Simulation summary

V20B6C3 (space group Amm2, No. 38) / DFT-r2SCAN / net spin moment 0.0 Bohr magnetons per atom